- K3Na2I5 [Immm]: DFT-PBEsol theoretical largest energy gap near the Fermi level 3.650 eV, theoretical HOMO-LUMO gap 3.650 eV
- HfZrGe2 [#26], (010) surface, 5.3 Å slab: DFT-PBEsol work function 4.0 eV
- Zr4N3 [#2], Ti substitutional on Zr (5-fold site), 1-in-16 replacement: optPBE-vdW D(E) averaged from about 0.4 eV below to about 0.4 eV above EF 0.397 states/eV per atom
- Ni2AgAl3 [#156], Cu substitutional on Ni (6-fold site), 1-in-8 replacement: DFT-r2SCAN ΔE_sub 0.7 eV
- K2CdO2 [#60], (010) surface, 9.2 Å slab: DFT-HSE06 specific surface energy 0.6 J m⁻²
- Ga3NPAs [#8], Sb substitutional on As (site 1 of 2), 1-in-6 replacement: r2SCAN+D3(BJ) ΔE_sub 1.2 eV
- PbSnS2 [#14], two-dimensional crystal, 1-layer-thick film: r2SCAN+rVV10 cleaving energy 0.5 J m⁻²
- Ta2W2VC5 [#139], (110) surface, 8.7 Å slab: DFT-HSE06 D(E) averaged from about 0.2 eV below to about 0.2 eV above EF 0.354 states/eV per atom